Relaxed structures from a DFT study of these cases:
- an N vacancy with added 2 H near the interface of Al2O3 on GaN(0001)
- an N vacancy near the interface of Al2O3 on GaN(0001)

They can include metastable forms and reference structures, such as a clean host or a free molecule. Learned potentials proposed many of the starting structures, and made any amorphous part.

A periodic cell (Al52Ga75H6N74O79, net moment 1 μB), relaxed in r2SCAN:
286
Lattice="11.4785 0 0 -0.4415 11.47 0 -0.3313 -0.3754 23.6772" pbc="T T T"
N 7.856 5.494 0.033
N 0.793 10.086 0.029
N 8.736 2.454 0.101
N 2.523 4.004 0.074
N 10.949 4.784 0.122
N 6.96 8.549 0.146
N 6.537 0.17 0.222
N 0.333 1.688 0.18
N 4.746 6.26 0.164
N 1.682 7.062 0.244
N 3.905 9.36 0.186
N 10.043 7.83 0.282
N 9.152 10.885 0.278
Ga 5.158 1.482 0.668
Ga 2.156 2.193 0.691
Ga 7.351 3.736 0.67
Ga 4.31 4.466 0.747
Ga 2.544 10.625 0.739
Ga 8.296 0.731 0.843
Ga 10.469 3.008 0.763
Ga 1.221 5.244 0.794
Ga 9.57 6.005 0.798
Ga 6.552 6.748 0.773
Ga 3.48 7.57 0.814
Ga 0.339 8.358 0.826
Ga 5.669 9.827 0.821
Ga 10.964 11.337 0.788
Ga 8.681 9.08 0.879
N 5.186 1.455 2.657
N 2.109 2.217 2.657
N 10.493 2.987 2.71
N 7.394 3.743 2.668
N 4.306 4.503 2.706
N 1.222 5.278 2.733
N 9.606 6.03 2.744
N 6.528 6.8 2.732
N 3.436 7.573 2.748
N 2.542 10.636 2.701
N 10.948 11.388 2.73
N 8.282 0.703 2.769
N 0.35 8.345 2.76
N 8.719 9.1 2.8
N 5.65 9.865 2.755
Ga 3.43 0.955 3.33
Ga 0.349 1.717 3.339
Ga 5.639 3.231 3.326
Ga 2.545 3.993 3.347
Ga 6.504 0.194 3.366
Ga 8.72 2.496 3.365
Ga 10.934 4.765 3.376
Ga 7.839 5.512 3.361
Ga 4.76 6.286 3.358
Ga 1.67 7.059 3.385
Ga 10.055 7.816 3.386
Ga 6.955 8.583 3.411
Ga 3.872 9.368 3.362
Ga 0.795 10.128 3.39
Ga 9.171 10.894 3.387
N 6.51 0.195 5.316
N 3.424 0.976 5.288
N 0.34 1.731 5.29
N 8.727 2.487 5.321
N 5.642 3.254 5.286
N 2.536 4.015 5.301
N 10.93 4.776 5.325
N 7.849 5.541 5.314
N 4.757 6.314 5.313
N 1.661 7.069 5.329
N 10.061 7.831 5.334
N 3.871 9.376 5.31
N 0.786 10.14 5.333
N 9.169 10.897 5.332
N 6.967 8.613 5.356
Ga 11.372 -0.043 5.945
Ga 5.192 1.478 5.934
Ga 4.307 4.522 5.92
Ga 2.562 10.662 5.942
Ga 8.279 0.699 5.963
Ga 2.093 2.239 5.953
Ga 10.495 2.993 5.965
Ga 7.403 3.764 5.952
Ga 1.212 5.288 5.972
Ga 9.612 6.053 5.973
Ga 6.532 6.82 5.951
Ga 3.424 7.593 5.951
Ga 0.345 8.348 5.972
Ga 8.75 9.11 5.988
Ga 5.627 9.886 5.98
N -0.112 -0.024 7.883
N 8.275 0.688 7.918
N 5.192 1.499 7.879
N 2.078 2.259 7.915
N 10.489 2.988 7.92
N 7.408 3.777 7.904
N 4.301 4.543 7.868
N 1.187 5.291 7.925
N 9.613 6.067 7.926
N 6.546 6.847 7.896
N 3.425 7.606 7.902
N 0.355 8.382 7.921
N 8.778 9.11 7.946
N 5.619 9.9 7.937
N 2.571 10.689 7.882
Ga 4.766 6.337 8.449
Ga 3.431 1.012 8.515
Ga 8.719 2.475 8.538
Ga 5.63 3.278 8.506
Ga 2.542 4.048 8.539
Ga 6.986 8.647 8.537
Ga 0.792 10.189 8.462
Ga 6.494 0.228 8.568
Ga 0.323 1.72 8.597
Ga 10.892 4.772 8.586
Ga 7.85 5.565 8.558
Ga 1.661 7.085 8.633
Ga 10.112 7.822 8.62
Ga 3.837 9.377 8.585
Ga 9.191 10.909 8.573
N 5.622 3.32 10.442
N 4.852 6.306 10.382
N 0.854 10.442 10.371
N 6.457 0.286 10.526
N 3.43 1.147 10.466
N 8.691 2.455 10.476
N 2.55 4.091 10.51
N 7.807 5.568 10.523
N 7.022 8.705 10.476
N 3.818 9.497 10.532
N 9.213 10.91 10.529
N 0.309 1.712 10.592
N 10.798 4.703 10.552
N 10.181 7.754 10.591
H 4.178 6.992 10.699
H 0.784 9.501 10.756
Ga 2.069 2.323 11.146
Ga 10.418 2.935 11.144
Ga 7.386 3.757 11.057
Ga 4.338 4.587 11.086
Ga 1.123 5.288 11.08
Ga 6.545 6.918 11.094
Ga 8.852 9.116 11.121
Ga 5.631 9.947 11.095
Ga 2.584 10.904 11.078
Ga 8.255 0.68 11.181
Ga 5.157 1.604 11.181
Ga -0.106 -0.095 11.294
Ga 9.529 6.012 11.285
Ga 0.521 7.587 11.466
Ga 2.754 8.437 11.831
H 8.303 0.611 12.715
O 7.292 3.34 12.876
O 1.091 4.795 12.92
O 4.779 4.805 12.916
O 6.608 7.386 12.863
O 3.959 7.545 12.875
O 9.092 8.931 12.948
O 5.35 10.018 12.915
O 4.688 1.993 12.983
O 1.827 2.249 13
O -0.21 10.635 13.025
O 2.581 10.723 12.993
O 10.37 2.887 13.095
O 9.018 6.078 13.151
O 0.111 7.641 13.407
Al 8.17 7.64 13.699
Al 0.527 3.349 13.802
Al 5.611 3.332 13.768
Al 5.356 8.41 13.841
Al 8.705 2.855 13.896
Al 4.046 6.094 13.911
Al 0.812 6.154 14.024
Al 4.135 10.901 13.979
Al 10.595 9.135 14.071
Al 1.129 11.103 14.248
Al 2.983 2.308 14.38
O 2.454 6.145 14.749
O 8.662 1.285 14.764
O -0.335 5.104 14.911
Al 9.323 5.679 14.935
O 6.969 8.611 14.884
O 5.573 0.455 15.011
O 4.149 3.572 14.987
O 4.239 9.411 14.983
O 3.126 0.623 15.096
O 0.421 0.746 15.125
O 5.089 6.863 15.07
O 9.554 7.568 15.142
O 6.653 2.935 15.233
O 8.933 3.971 15.194
O 0.729 9.611 15.213
O 9.467 10.203 15.223
O 1.47 3.019 15.323
Al 10.157 0.461 15.37
Al 7.05 1.143 15.607
O 7.503 5.899 15.7
Al 7.983 9.611 15.962
Al 6.502 7.298 16.152
Al 7.445 4.177 16.314
Al 4.543 0.804 16.506
Al 2.43 6.459 16.497
Al 0.677 1.939 16.609
O 7.281 11.067 16.575
Al 4.328 3.922 16.716
Al -0.179 5.047 16.688
Al 4.067 9.132 16.672
O 10.368 1.415 16.829
O 2.591 8.182 16.836
O 0.746 6.484 16.865
Al 0.973 9.054 16.868
O 9.71 5.795 17.002
Al 9.589 7.577 17.043
O 7.95 8.26 17.126
O 6.17 1.409 17.223
O 3.82 2.313 17.258
O 5.905 4.47 17.378
O 3.219 5.175 17.411
O 5.32 8.031 17.363
O 10.762 8.862 17.424
O 0.037 3.519 17.501
O 3.987 10.729 17.467
O 8.51 3.774 17.788
Al 9.586 2.423 18.016
Al 7.169 0.337 18.093
O 1.542 1.344 18.093
O 1.554 9.818 18.456
Al 9.048 5.323 18.711
O 8.519 1.162 18.756
Al 3.293 2.281 18.949
O 9.691 7.212 19.023
Al 5.066 7.654 19.076
Al 10.273 9.276 19.11
Al 1.541 -0.059 19.193
Al 5.878 4.607 19.2
O 2.137 3.642 19.348
O 5.917 10.768 19.259
O -0.622 10.993 19.297
Al 0.317 3.451 19.387
O 10.716 4.943 19.428
Al 2.924 5.291 19.369
O 4.639 5.986 19.416
O 1.669 6.617 19.448
O 3.744 8.795 19.428
O 8.688 10.101 19.356
Al 4.104 10.632 19.37
O 10.587 2.169 19.497
O 3.402 0.576 19.603
Al 1.941 8.423 19.646
Al 9.878 0.477 19.683
O 4.794 3.241 19.665
O 7.522 5.185 19.704
Al -0.199 6.649 19.818
O 6.497 8.065 19.941
Al 7.123 9.651 19.86
O 0.117 8.483 20.078
O 1.583 -0.302 21.127
O 6.727 2.071 21.335
O 0.532 3.615 21.309
O 3.039 5.119 21.296
O 3.982 10.605 21.329
O 9.325 0.616 21.41
O 5.796 4.753 21.524
O 2.038 8.629 21.469
O 3.398 2.268 21.556
Al 5.231 2.92 21.552
O 8.961 3.845 21.571
O 10.777 6.299 21.553
O 7.244 9.738 21.63
Al 3.164 0.442 21.673
Al 7.594 5.117 21.65
O 8.018 6.904 21.723
O 4.825 7.626 21.738
O 10.027 9.25 21.736
Al 0.475 9.576 21.761
Al 8.343 2.12 21.891
Al 2.232 3.628 21.864
Al 10.604 4.505 21.923
Al 6.628 8.053 21.89
Al 4.471 5.88 21.98
Al 3.662 8.988 22.011
Al 9.625 7.513 22.134
Al 8.762 10.464 22.138
H -0.023 1.293 22.836
H 6.239 -0.234 22.878
H 1.35 6.716 22.901
N 3.09 0.506 23.646
N 5.257 2.861 23.643

A periodic cell (Al52Ga75H6N74O79, charge -1), relaxed in r2SCAN:
286
Lattice="11.4785 0 0 -0.4415 11.47 0 -0.3313 -0.3754 23.6772" pbc="T T T"
N 7.858 5.499 0.029
N 0.793 10.095 0.027
N 8.738 2.461 0.101
N 2.526 4.008 0.08
N 10.952 4.791 0.109
N 6.96 8.556 0.139
N 6.537 0.177 0.223
N 0.334 1.694 0.175
N 4.749 6.266 0.153
N 1.683 7.066 0.236
N 3.907 9.366 0.186
N 10.042 7.837 0.274
N 9.151 10.894 0.267
Ga 5.158 1.489 0.675
Ga 2.156 2.195 0.697
Ga 7.352 3.742 0.674
Ga 4.312 4.474 0.75
Ga 2.545 10.63 0.739
Ga 8.297 0.736 0.844
Ga 10.471 3.015 0.761
Ga 1.22 5.247 0.794
Ga 9.571 6.009 0.792
Ga 6.551 6.753 0.77
Ga 3.482 7.572 0.81
Ga 0.339 8.362 0.82
Ga 5.669 9.832 0.824
Ga 10.961 11.344 0.786
Ga 8.681 9.088 0.873
N 5.179 1.458 2.659
N 2.104 2.211 2.659
N 10.489 2.981 2.707
N 7.384 3.741 2.67
N 4.301 4.503 2.704
N 1.216 5.27 2.728
N 9.596 6.024 2.735
N 6.519 6.797 2.726
N 3.431 7.57 2.74
N 0.344 8.341 2.748
N 2.539 10.635 2.696
N 10.942 11.388 2.723
N 8.278 0.703 2.766
N 8.711 9.102 2.79
N 5.644 9.866 2.755
Ga 3.424 0.951 3.341
Ga 5.628 3.232 3.343
Ga 6.498 0.197 3.368
Ga 0.345 1.712 3.351
Ga 8.713 2.496 3.369
Ga 2.542 3.986 3.353
Ga 10.926 4.761 3.375
Ga 7.827 5.512 3.368
Ga 4.751 6.284 3.368
Ga 1.665 7.053 3.378
Ga 10.045 7.812 3.375
Ga 6.948 8.577 3.409
Ga 3.864 9.363 3.367
Ga 0.789 10.126 3.382
Ga 9.167 10.893 3.39
N 6.501 0.198 5.311
N 3.413 0.961 5.293
N 0.335 1.714 5.302
N 8.714 2.484 5.321
N 5.621 3.25 5.302
N 2.531 3.995 5.3
N 10.911 4.761 5.315
N 7.823 5.535 5.317
N 4.735 6.305 5.315
N 1.646 7.049 5.308
N 10.038 7.816 5.311
N 6.952 8.598 5.346
N 3.859 9.365 5.308
N 0.776 10.128 5.312
N 9.165 10.892 5.331
Ga 0.328 8.333 5.947
Ga 11.376 -0.069 5.967
Ga 8.271 0.693 5.966
Ga 5.175 1.469 5.953
Ga 2.09 2.226 5.978
Ga 10.487 2.979 5.971
Ga 7.385 3.757 5.965
Ga 4.286 4.524 5.957
Ga 1.201 5.266 5.962
Ga 9.592 6.041 5.97
Ga 6.499 6.813 5.973
Ga 3.397 7.581 5.967
Ga 8.735 9.099 5.977
Ga 5.622 9.883 5.968
Ga 2.542 10.644 5.951
N -0.099 -0.07 7.907
N 8.27 0.683 7.915
N 5.168 1.486 7.896
N 2.079 2.228 7.941
N 10.48 2.958 7.92
N 7.38 3.765 7.915
N 4.267 4.55 7.91
N 1.168 5.235 7.891
N 9.58 6.04 7.917
N 6.492 6.841 7.918
N 3.364 7.601 7.898
N 0.316 8.349 7.854
N 8.753 9.1 7.92
N 5.63 9.906 7.908
N 2.546 10.658 7.881
Ga 8.707 2.469 8.544
Ga 5.595 3.273 8.527
Ga 4.696 6.365 8.542
Ga 6.973 8.64 8.538
Ga 3.854 9.375 8.547
Ga 0.791 10.105 8.533
Ga 6.49 0.23 8.576
Ga 3.415 0.952 8.558
Ga 0.319 1.685 8.601
Ga 2.509 4.023 8.588
Ga 10.878 4.75 8.578
Ga 7.809 5.564 8.564
Ga 10.088 7.811 8.59
Ga 9.181 10.891 8.565
Ga 1.58 7.033 8.651
N 6.482 0.33 10.536
N 3.405 0.983 10.507
N 8.693 2.469 10.479
N 5.574 3.324 10.465
N 10.782 4.697 10.546
N 7.756 5.584 10.529
N 4.658 6.449 10.472
N 10.201 7.763 10.544
N 7.04 8.699 10.474
N 3.954 9.501 10.464
N 0.856 10.067 10.455
N 9.216 10.899 10.513
N 0.312 1.64 10.593
N 2.496 4.059 10.596
Ga 7.363 3.76 11.039
Ga 1.06 5.479 11.033
Ga 0.9 8.037 10.952
Ga 2.079 2.208 11.129
Ga 10.438 2.918 11.143
Ga 4.308 4.659 11.072
Ga 6.449 6.933 11.097
Ga 8.879 9.096 11.089
Ga 5.695 9.981 11.077
Ga 2.562 10.647 11.147
Ga 8.288 0.691 11.184
Ga 5.102 1.588 11.192
Ga 9.528 6.051 11.2
Ga -0.474 11.228 11.201
Ga 3.337 7.815 11.253
H 8.322 0.627 12.723
H 1.971 4.168 12.768
O 7.283 3.393 12.874
O 4.756 4.843 12.927
O 6.667 7.399 12.873
O 9.143 9.019 12.949
O 5.451 10.034 12.913
O 1.91 1.922 13.036
O 4.651 2.076 13.012
O 4.038 7.61 12.96
O -0.163 10.714 13.008
O 10.325 2.781 13.083
O 1.091 4.298 13.139
O 9.138 6.215 13.115
H 10.704 7.368 13.146
O 2.65 10.81 13.051
O 0.052 7.758 13.509
Al 8.208 7.731 13.7
Al 5.617 3.406 13.766
Al 0.874 6.065 13.756
Al 5.409 8.418 13.837
Al 0.491 2.685 13.906
Al 8.681 2.886 13.888
Al 4.071 6.152 13.925
Al 4.211 10.83 13.944
Al 10.622 9.379 14.075
Al 1.639 -0.19 14.152
Al 3.113 2.287 14.378
O 2.425 6.137 14.677
O 0.233 1.04 14.816
O 8.605 1.35 14.817
O -0.339 5.364 14.866
Al 9.341 5.752 14.917
O 6.982 8.632 14.9
O 5.493 0.511 14.995
O 4.182 3.606 15.01
O 4.332 9.421 15.009
O 5.1 6.845 15.132
O 3.027 0.686 15.239
O 6.666 2.982 15.232
O 8.976 4.025 15.161
O 9.469 7.63 15.174
O 0.691 9.879 15.248
O 9.458 10.288 15.237
Al 10.089 0.546 15.367
O 1.547 2.989 15.384
Al 6.982 1.18 15.609
O 7.515 5.916 15.715
Al 7.987 9.63 15.977
Al 6.509 7.312 16.169
Al 7.473 4.207 16.311
Al 2.393 6.469 16.444
Al 4.474 0.815 16.522
Al -0.175 5.076 16.604
O 7.247 11.084 16.555
Al 0.725 2.021 16.679
Al 4.346 3.961 16.732
O 2.538 8.225 16.743
Al 4.062 9.131 16.673
Al 0.982 9.193 16.85
O 10.463 1.346 16.875
O 9.72 5.819 17.013
O 0.793 6.398 17.046
Al 9.584 7.599 17.047
O 6.133 1.414 17.223
O 7.945 8.302 17.168
O 3.826 2.359 17.296
O 5.932 4.48 17.4
O 3.258 5.24 17.396
O 5.314 8.047 17.381
O 10.785 8.881 17.404
O -0.027 3.541 17.48
O 3.975 10.731 17.474
O 8.539 3.772 17.767
Al 9.639 2.435 17.991
Al 7.164 0.36 18.08
O 1.55 1.374 18.132
O 1.57 9.859 18.464
O 8.538 1.176 18.713
Al 9.069 5.324 18.699
Al 3.322 2.316 18.986
O 9.712 7.248 19.025
Al 5.066 7.663 19.084
Al 10.283 9.283 19.101
Al 1.548 -0.033 19.222
Al 5.897 4.622 19.213
O 2.138 3.679 19.317
Al 2.927 5.326 19.346
O 8.699 10.119 19.349
O 5.926 10.784 19.253
O -0.613 11.005 19.301
Al 0.321 3.48 19.396
O 4.652 5.996 19.436
O 3.743 8.807 19.422
Al 4.11 10.645 19.366
O 10.601 2.184 19.497
O 10.71 4.952 19.463
O 1.695 6.647 19.508
O 3.418 0.595 19.613
Al 9.881 0.49 19.667
O 4.815 3.255 19.687
O 7.548 5.191 19.701
Al 1.944 8.447 19.653
Al -0.176 6.667 19.801
Al 7.132 9.66 19.843
O 6.502 8.075 19.941
O 0.13 8.51 20.074
O 1.587 -0.278 21.136
O 6.735 2.079 21.337
O 0.547 3.626 21.308
O 3.052 5.118 21.295
O 3.993 10.615 21.329
O 9.326 0.63 21.396
O 3.397 2.282 21.546
O 5.814 4.768 21.522
O 10.795 6.323 21.549
O 2.043 8.663 21.474
Al 5.243 2.935 21.56
O 8.969 3.853 21.573
O 7.25 9.749 21.617
Al 3.175 0.454 21.677
Al 7.608 5.128 21.651
O 8.025 6.916 21.719
O 4.827 7.639 21.733
O 10.031 9.265 21.73
Al 0.476 9.593 21.762
Al 8.35 2.131 21.893
Al 2.24 3.642 21.877
Al 10.613 4.525 21.905
Al 6.633 8.066 21.884
Al 4.479 5.89 21.968
Al 3.668 9.001 22.015
Al 9.633 7.527 22.126
Al 8.765 10.478 22.128
H -0.017 1.301 22.831
H 6.236 -0.227 22.879
H 1.349 6.715 22.893
N 3.094 0.513 23.645
N 5.258 2.868 23.64

A periodic cell (Al52Ga75H6N74O79, charge -1), relaxed in r2SCAN:
286
Lattice="11.4785 0 0 -0.4415 11.47 0 -0.3313 -0.3754 23.6772" pbc="T T T"
N 7.867 5.497 0.027
N 0.801 10.096 0.028
N 8.745 2.457 0.1
N 2.531 4.005 0.088
N 10.961 4.789 0.11
N 4.759 6.265 0.145
N 6.971 8.556 0.141
N 6.546 0.175 0.229
N 0.343 1.69 0.182
N 1.693 7.064 0.237
N 3.917 9.369 0.189
N 10.054 7.835 0.268
N 9.162 10.892 0.27
Ga 5.168 1.489 0.682
Ga 2.165 2.191 0.706
Ga 7.361 3.739 0.676
Ga 4.324 4.472 0.748
Ga 2.552 10.629 0.747
Ga 8.308 0.733 0.849
Ga 10.479 3.011 0.762
Ga 1.228 5.247 0.799
Ga 9.581 6.009 0.792
Ga 6.561 6.752 0.768
Ga 3.492 7.571 0.809
Ga 0.349 8.361 0.821
Ga 5.681 9.83 0.83
Ga 10.971 11.34 0.797
Ga 8.695 9.084 0.877
N 5.188 1.451 2.667
N 2.113 2.201 2.667
N 10.5 2.972 2.71
N 7.395 3.735 2.673
N 4.312 4.496 2.703
N 1.226 5.263 2.732
N 9.607 6.022 2.736
N 6.53 6.792 2.725
N 3.442 7.565 2.741
N 0.355 8.335 2.75
N 2.544 10.627 2.705
N 10.954 11.378 2.735
N 8.29 0.695 2.773
N 8.726 9.094 2.797
N 5.656 9.86 2.761
Ga 5.638 3.225 3.347
Ga 6.509 0.191 3.373
Ga 3.433 0.942 3.352
Ga 0.354 1.701 3.362
Ga 8.724 2.488 3.375
Ga 2.554 3.978 3.353
Ga 10.933 4.753 3.375
Ga 7.839 5.506 3.369
Ga 4.763 6.276 3.365
Ga 1.674 7.047 3.382
Ga 10.062 7.807 3.39
Ga 6.962 8.571 3.413
Ga 3.874 9.359 3.372
Ga 0.797 10.113 3.401
Ga 9.179 10.886 3.404
N 6.512 0.19 5.317
N 3.422 0.946 5.307
N 0.345 1.696 5.315
N 8.723 2.472 5.327
N 5.632 3.238 5.308
N 2.545 3.979 5.298
N 10.916 4.748 5.313
N 7.837 5.526 5.319
N 4.75 6.291 5.312
N 1.659 7.036 5.312
N 10.063 7.81 5.33
N 3.869 9.362 5.314
N 0.784 10.103 5.335
N 9.177 10.882 5.347
N 6.968 8.59 5.352
Ga 11.39 -0.088 5.993
Ga 8.28 0.682 5.977
Ga 5.185 1.457 5.962
Ga 2.1 2.215 5.988
Ga 10.497 2.966 5.975
Ga 7.396 3.748 5.969
Ga 4.296 4.512 5.959
Ga 1.21 5.247 5.954
Ga 9.605 6.033 5.976
Ga 6.513 6.802 5.971
Ga 3.413 7.571 5.955
Ga 0.353 8.309 5.997
Ga 8.752 9.086 5.993
Ga 5.636 9.876 5.968
Ga 2.543 10.633 5.972
N -0.079 -0.103 7.938
N 8.274 0.671 7.928
N 5.175 1.471 7.909
N 10.487 2.938 7.923
N 7.389 3.756 7.92
N 4.275 4.536 7.915
N 1.172 5.199 7.867
N 9.591 6.036 7.921
N 6.508 6.829 7.916
N 3.397 7.595 7.876
N 0.365 8.299 7.924
N 8.776 9.083 7.939
N 5.646 9.902 7.91
N 2.537 10.645 7.909
N 2.09 2.212 7.954
Ga 8.715 2.458 8.549
Ga 5.605 3.26 8.53
Ga 4.713 6.353 8.523
Ga 6.985 8.629 8.534
Ga 3.866 9.373 8.527
Ga 6.496 0.219 8.596
Ga 3.421 0.94 8.575
Ga 0.327 1.667 8.608
Ga 2.51 4.012 8.596
Ga 10.882 4.739 8.571
Ga 7.825 5.556 8.569
Ga 10.117 7.791 8.63
Ga 0.798 10.06 8.608
Ga 9.189 10.881 8.579
Ga 1.645 6.976 8.697
N 3.406 0.977 10.533
N 8.7 2.464 10.484
N 5.585 3.314 10.472
N 10.774 4.721 10.535
N 7.755 5.587 10.53
N 4.643 6.452 10.46
N 7.023 8.687 10.468
N 3.928 9.482 10.451
N 0.826 10.056 10.547
N 9.205 10.903 10.525
N 6.467 0.31 10.571
N 0.311 1.647 10.597
N 2.499 4.06 10.616
N 10.194 7.771 10.585
Ga 1.063 5.622 10.898
Ga 7.378 3.762 11.034
Ga 3.193 7.754 11.02
Ga 2.077 2.216 11.135
Ga 10.451 2.944 11.128
Ga 4.309 4.655 11.056
Ga 6.434 6.919 11.078
Ga 8.85 9.098 11.083
Ga 5.668 9.947 11.084
Ga 8.282 0.69 11.197
Ga 5.096 1.594 11.212
Ga 9.528 6.06 11.25
Ga 2.555 10.64 11.161
Ga -0.499 11.258 11.241
Ga 0.694 8.151 11.452
H 1.786 4.257 12.507
H 8.322 0.631 12.737
O 7.317 3.368 12.874
O 4.872 4.891 12.862
O 6.57 7.384 12.861
O 9.057 9.009 12.932
O 5.371 9.934 12.915
O 1.905 1.97 13.035
O 3.855 7.499 13.035
O -0.213 10.723 13.05
O 4.623 2.163 13.068
O 10.349 2.797 13.07
O 9.005 6.154 13.12
O 2.625 10.799 13.071
O 1.087 4.383 13.164
O 0.211 7.901 13.397
H 3.097 7.945 13.448
Al 5.677 3.46 13.729
Al 0.787 6.178 13.71
Al 8.154 7.696 13.664
Al 0.511 2.767 13.898
Al 8.731 2.882 13.869
Al 5.378 8.338 13.88
Al 10.577 9.259 14.026
Al 4.186 10.789 13.956
Al 4.039 5.856 14.11
Al 1.61 -0.158 14.169
Al 3.113 2.389 14.361
O 2.356 6.185 14.722
O 0.239 1.106 14.833
O 8.614 1.367 14.826
O -0.368 5.417 14.858
Al 9.316 5.762 14.887
O 6.955 8.605 14.897
O 5.52 0.454 14.968
O 4.131 3.93 14.957
O 4.243 9.348 14.999
O 5.093 6.815 15.122
O 9.505 7.658 15.136
O 3.061 0.771 15.214
O 8.969 4.016 15.158
O 9.463 10.268 15.207
O 6.587 2.996 15.252
O 0.744 9.981 15.318
Al 10.101 0.522 15.357
O 1.568 3.04 15.388
Al 6.985 1.171 15.591
O 7.508 5.915 15.674
Al 7.996 9.611 15.948
Al 6.511 7.297 16.181
Al 7.475 4.209 16.307
Al 4.482 0.821 16.486
Al 2.305 6.475 16.491
O 7.26 11.068 16.537
Al 0.718 2.004 16.636
Al -0.227 5.056 16.584
Al 4.364 4.047 16.731
Al 4.024 9.113 16.692
O 2.488 8.221 16.8
O 10.469 1.282 16.891
Al 0.985 9.274 16.884
O 9.677 5.821 16.997
Al 9.608 7.604 17.035
O 0.733 6.34 17.137
O 7.953 8.28 17.143
O 6.135 1.392 17.203
O 3.86 2.417 17.212
O -0.082 3.508 17.442
O 5.948 4.538 17.409
O 3.259 5.289 17.415
O 5.302 8.038 17.373
O 10.795 8.896 17.408
O 3.962 10.736 17.445
O 8.534 3.76 17.761
Al 9.657 2.429 17.967
Al 7.18 0.348 18.06
O 1.583 1.39 18.098
O 1.587 9.896 18.497
O 8.538 1.18 18.705
Al 9.066 5.321 18.69
Al 3.308 2.329 18.903
O 9.723 7.254 19.012
Al 5.07 7.671 19.087
Al 10.286 9.286 19.106
Al 1.551 0 19.232
Al 5.9 4.633 19.232
O 5.925 10.785 19.235
O 2.131 3.689 19.28
O 8.7 10.123 19.341
O -0.606 11.013 19.309
Al 0.319 3.484 19.384
O 10.714 4.949 19.44
Al 2.931 5.331 19.357
O 3.751 8.821 19.409
Al 4.105 10.663 19.351
O 10.611 2.181 19.489
O 4.658 6.008 19.459
O 1.715 6.659 19.529
O 3.429 0.628 19.592
Al 9.88 0.494 19.659
O 4.799 3.264 19.66
O 7.558 5.192 19.704
Al 1.953 8.46 19.657
Al -0.162 6.665 19.773
Al 7.132 9.671 19.845
O 6.511 8.083 19.936
O 0.139 8.514 20.07
O 1.596 -0.252 21.141
O 6.738 2.087 21.328
O 0.558 3.63 21.298
O 3.058 5.108 21.296
O 3.994 10.631 21.318
O 9.327 0.631 21.391
Al 5.239 2.932 21.55
O 5.82 4.764 21.508
O 10.801 6.319 21.531
O 2.053 8.685 21.475
O 3.412 2.289 21.567
O 8.979 3.852 21.573
O 7.254 9.756 21.618
Al 3.185 0.468 21.685
Al 7.619 5.127 21.652
O 8.032 6.918 21.718
O 4.834 7.65 21.732
O 10.038 9.269 21.725
Al 0.484 9.607 21.76
Al 8.353 2.132 21.89
Al 2.246 3.639 21.888
Al 10.623 4.525 21.905
Al 6.643 8.07 21.885
Al 4.486 5.894 21.956
Al 3.678 9.017 22.018
Al 9.646 7.525 22.117
Al 8.772 10.481 22.13
H -0.006 1.291 22.838
H 6.247 -0.227 22.885
H 1.356 6.711 22.894
N 5.269 2.866 23.642
N 3.104 0.512 23.653
